Calculated properties

| crystal | space group | theory | result | experimental value |
|---|---|---|---|---|
| Zr2CTe | P63/mmc, #194 | r2SCAN+rVV10 | elongation of the equilibrium morphology 1; flatness of the Wulff construction 1.187; proportion of the equilibrium particle surface occupied by the dominant facet type 28 %; Wulff-averaged surface energy 1.56 J/m^2; formation energy E_f of 5 nm NPs -0.863 eV per atom; sphericity of the Wulff shape 0.95 | - |
| MgGeP2 | I-42d, #122 | HSE06 | computed smallest valence-to-conduction band separation at the same k-point 2.07 eV | MgGeP2 (sphalerite, F-43m): band gap 2.0 eV |
| Ba(PF6)2 | P-4m2 | r²SCAN | high-frequency dielectric constant ε∞ (r2SCAN) 1.83 | - |
| K2PbO2 | P-1, #2 | HSE06 | computed smallest valence-to-conduction band separation at the same k-point 2.73 eV | - |
| Bi3InS6 | P21/m, #11 | optB86b-vdW | volumetric mass density 6.37 g/cm³; signed distance to the hull of all other phases (positive above) 38 meV per atom | - |
| CdAsO2Cl | P21/m | r²SCAN | high-frequency dielectric constant ε∞ (r2SCAN) 4.14 | - |
| Rb2Pb2O3 | I213, #199 | r²SCAN | volumetric mass density 6.25 g/cm³; signed distance to the hull of all other phases (positive above) -58 meV per atom; cohesive energy of the solid 3.63 eV per atom | - |
| ordered Mg0.5Zn0.5S | Pna21, #33 | r²SCAN | volume 21.1 Å³ per atom | - |